{"compound": "triclinic PtCuF₆", "space_group": "P1̄", "system": "vanadium atom occupying a platinum lattice site, 1-in-6 replacement", "method": "DFT (PBEsol)", "ΔE_sub [eV]": -7.91}
{"compound": "cubic V₃Se", "space_group": "Pm3̄n", "method": "PBEsol+DMFT", "calculated band gap [eV]": 0.00}
{"compound": "monoclinic Sb₆SeTe₈", "space_group": "C2/m", "method": "r2SCAN+D3(BJ)", "ΔH_f [eV/atom]": -0.15}
{"compound": "monoclinic ordered Zr₀.₅Ti₀.₅Te₂", "space_group": "P2/m", "system": "sodium atom occupying a titanium lattice site (NaTi), 1-in-4 replacement", "method": "DFT-LDA", "remark": "doubtful: it includes the strain energy of another functional's geometry", "ΔE_sub [eV]": 1.97}
{"compound": "Sc2AgGa2", "space_group": "C2/m", "system": "(010) surface, 8.5 Å film", "method": "DFT (PBEsol)", "calculated band gap [eV]": 0.00}
{"compound": "(100) tetragonal Pt₂CoFe surface", "space_group": "I4/mmm", "system": "3.8 Å thick film", "method": "HSE06 hybrid DFT", "magnetization M [Bohr magnetons per atom]": 1.61}
{"compound": "monoclinic Al₂Ga₃N₂P₃", "space_group": "Cm", "method": "DFT (PBEsol)", "Debye temperature (elastic) [K]": 522.5}
{"compound": "triclinic Al₄Au₃AgS₂Te₆", "space_group": "P1", "method": "DFT (PBEsol)", "cell volume per atom [Å³ per atom]": 27.1}
{"compound": "(100) monoclinic Bi₂Mg₂Sr surface", "space_group": "C2/m", "system": "9.8 Å thick film", "method": "DFT (PBEsol)", "remark": "doubtful", "electron work function [eV]": 3.91}
{"compound": "trigonal ordered Hf₀.₅Ti₄.₅Ge₃", "space_group": "P312", "system": "neutral titanium vacancy defect (VTi) (site 4 of 4), 32 atoms/cell", "method": "optB86b-vdW", "near-Fermi-level density of states (DOS, window half-width ≈ 0.4 eV) [states/eV per atom]": 0.800}
{"compound": "monoclinic PdP₂S₆", "space_group": "C2", "system": "free-standing 2D crystal, number of layers: 3", "method": "r2SCAN meta-GGA", "remark": "doubtful", "CBM effective mass [m_e]": 0.66}
{"compound": "CaMg5As4", "space_group": "P-3m1", "system": "(11-20) surface, 8.6 Å film", "method": "HSE06 hybrid DFT", "mean nearest-neighbor separation [Å]": 2.654, "geometric slab thickness excluding atomic radii [Å]": 6.784, "minimum nearest-neighbour distance [Å]": 2.589}